r²SCAN+rVV10 gives CuAu-ordered InAlAs2 (calculated at 300 K) a cubic forces at classical thermal displacements percent of harmonic of 17, a four phonon percent of heat carrying phonons scattering of 14 and a tunnelling percent of conductivity of 0.00. r²SCAN+rVV10 predicts that Cs3AlTe3 [P21/c] (remark: without LO-TO splitting) has a top optical phonon of 328 cm⁻¹. r2SCAN gives monoclinic RhGeS [P2_1] a largest longitudinal e of 0.21 C/m², a largest longitudinal d of 0.9 pC/N, a largest shear d of 2.0 pC/N, a size of hydrostatic d of 0.5 pC/N, a largest longitudinal g of 3.5 mV m/N and a largest thickness coupling k2 of 0.1 %. HSE06 gives Pt 4f7/2 in β-PtO2 [Pnnm] a binding energy from the valence band top of 72.05 eV. r²SCAN+U predicts that monoclinic La2NiPtO6 [C2/m] (remark: without LO-TO splitting) has a top optical phonon of 661 cm⁻¹. HSE06 predicts that holes in rock-salt PrN [Fm-3m] has a Seebeck coefficient at 600 K (doping 1e+18 per cm³) of 450 μV/K, a Seebeck coefficient at 600 K (doping 1e+19 per cm³) of 478 μV/K, a Seebeck coefficient at 600 K (doping 1e+20 per cm³) of 292 μV/K and a Seebeck coefficient at 600 K (doping 1e+21 per cm³) of 137 μV/K. r2SCAN predicts that In6IrO12 [R-3] (at 300 K) has a lattice thermal conductivity (a) of 3.1 W/(m K), a lattice thermal conductivity (b) of 3.1 W/(m K) and a lattice thermal conductivity (c) of 4.7 W/(m K). HSE06+SOC predicts that electrons in LaBiO4 [I41/a] has a Seebeck coefficient at 900 K (doping 1e+18 per cm³) of -552 μV/K, a Seebeck coefficient at 900 K (doping 1e+19 per cm³) of -356 μV/K, a Seebeck coefficient at 900 K (doping 1e+20 per cm³) of -172 μV/K and a Seebeck coefficient at 900 K (doping 1e+21 per cm³) of -58 μV/K. r2SCAN gives orthorhombic CuAlTeSe [I2_12_12_1] a rms displacement along one axis at 298 K (Cu) of 0.133 Å, a rms displacement along one axis at 298 K (Al) of 0.101 Å, a rms displacement along one axis at 298 K (Te) of 0.098 Å and a rms displacement along one axis at 298 K (Se) of 0.099 Å. r2SCAN gives SrSbAsO6 [P312] a rms displacement along one axis at 0 K (Sr) of 0.041 Å, a rms displacement along one axis at 0 K (Sb) of 0.030 Å, a rms displacement along one axis at 0 K (As) of 0.033 Å and a rms displacement along one axis at 0 K (O) of 0.054 Å. r²SCAN+rVV10 predicts that cubic SnSe2 [Fd-3m] (calculated at 600 K) has a frequency below which heat is carried in 100 nm grains (50%) of 41 cm-1 and a frequency below which heat is carried in 100 nm grains (90%) of 134 cm-1. r²SCAN+rVV10 gives SrCaMgAsP [Cmc21] (at 600 K) a lattice thermal conductivity of 1.4 W/(m K), an isotopically pure lattice thermal conductivity of 1.4 W/(m K), a lattice thermal conductivity in 100 nm grains of 1.2 W/(m K), a lattice thermal diffusivity of 0.88 mm²/s, an isochoric heat capacity of 1.61 MJ/(m³ K) and a heat capacity weighted anharmonic linewidth percent of frequency of 3.3.